| Crystal | Symmetry | System | Theory | Remark | Result |
|---|---|---|---|---|---|
| CaIr2In7 | I4/mmm | neutral point defect V_Ir, simulation box of 30 atoms | DFT-PBEsol | - | density of states within about 0.4 eV of the Fermi level 0.470 states/eV per atom |
| MnGa | R-3m | Pb substituting for Ga (site 2 of 3), 1 in 13 | DFT-HSE06 | - | density of states within about 0.4 eV of the Fermi level 0.423 states/eV per atom; spin polarisation near the Fermi level -39.49 %; largest spin moment on one atom 3.861 μB |
| Ba2SrMg | P4/mmm | point defect Ca_Mg, substituted fraction x = 1/8 | optPBE-vdW | doubtful: it includes the strain energy of another functional's geometry | substitution energy 0.3 eV |
| LiO2Cl | P42/ncm | isolated sheet, thickness of 3 layers | rev-vdW-DF2 | - | electron affinity 2.5 eV |
| Hf3Zn2Pb | P4/mmm | - | vdW-DF2 | - | density of states within about 0.4 eV of the Fermi level 0.834 states/eV per atom |
| Hf2Ir (001) surface | I4/mmm | 10.4 Å thick layer | MVS | - | density of states within about 0.2 eV of the Fermi level 0.809 states/eV per atom |
| SrMg2Pt | Cmcm | (001) surface, 8.1 Å film | DFT-r2SCAN | - | work function 3.2 eV |
| Mo2S2SeTe | Pm | - | MACE-MPA-0+D3(BJ) (machine-learned potential) | - | shear modulus (Hill average) 30.15 GPa; Young's modulus (Hill average) 76.75 GPa; Poisson's ratio (Hill average) 0.273 |
| V3Ga2N | P4132 | - | DFT (LDA) | - | density of states within about 0.4 eV of the Fermi level 0.660 states/eV per atom |
| Ti3Ni4 | R-3 | point defect Ta_Ti, substituted fraction x = 1/12 | DFT-HSE06 | doubtful: it includes the strain energy of another functional's geometry | substitution energy 0.4 eV |
| PtNiGe2 | P21/m | - | DFT-r2SCAN | - | computed band gap 0.0 eV |
| ZrTiSn2S8 | P2/m | point defect Te_S (next to 2 Sn and 1 Zr), substituted fraction x = 1/16 | SOGGA11 | - | density of states within about 0.4 eV of the Fermi level 0.186 states/eV per atom |
| Ti6VSb2 | P-62m | neutral point defect N_i, 27-atom cell, μ_i = μ_i(pure element) | DFT-PBEsol | - | formation energy -3.0 eV |
| PdSi2P3 | Imm2 | - | LAK | - | density of states within about 0.4 eV of the Fermi level 0.129 states/eV per atom |
| Cs4Ga2H8ClF | I4/mmm | - | DFT-HSE06 | - | density 3.150 g/cm³; mean distance to the nearest neighbour 2.139 Å; lattice constant a 9.094 Å; lattice constant c 9.353 Å; mean distance from F to its 2 nearest neighbours 2.081 Å; mean distance from Cl to its 2 nearest neighbours 2.595 Å |
| Nb12InSb3 | Pmmm | neutral point defect C_i, simulation box of 32 atoms | MS0 | doubtful: the average over energy may be far from the value at the Fermi level itself, and can even change the other way | density of states within about 0.4 eV of the Fermi level 0.673 states/eV per atom |
| LaTiIr2Ga | I-4m2 | - | optB88-vdW | - | density of states within about 0.2 eV of the Fermi level 0.847 states/eV per atom |
| KCuS | Pnma | point defect Cd_Cu, substituted fraction x = 1/8 | r2SCAN+rVV10 | doubtful: it includes the strain energy of another functional's geometry | substitution energy 1.3 eV |
| PtVMoSe6 | - | neutral point defect Vac_Se (next to 2 Mo and 1 Pt) in a sheet, 27-atom cell, μ_i = μ_i(pure element) | DFT-PBEsol | - | formation energy 1.6 eV |
| VMo | P4/nmm | - | MS-B86bl | - | computed band gap 0.0 eV |
| wadsleyite-type Zn2SiO4 | - | point defect Cu_Si, substituted fraction x = 1/4 | r2SCAN-L | - | net spin moment of the cell 3 μB; largest spin moment on one atom 0.865 μB |
| Nb3Te | Pm-3n | Mn substituting for Nb, 1 in 24 | DFT-r2SCAN | - | density of states within about 0.4 eV of the Fermi level 0.524 states/eV per atom; spin polarisation near the Fermi level 6.37 %; net spin moment of the cell 2.552 μB; largest spin moment on one atom 3.476 μB |
| MgTe | R3m | point defect Bi_Te (site 1 of 3), substituted fraction x = 1/21 | DFT (LDA) | - | net spin moment of the cell 0.953 μB; largest spin moment on one atom 0.264 μB |
| CdZnSSe (100) surface | Pmn21 | 4.0 Å thick layer | DFT-PBEsol | - | electron affinity 3.6 eV |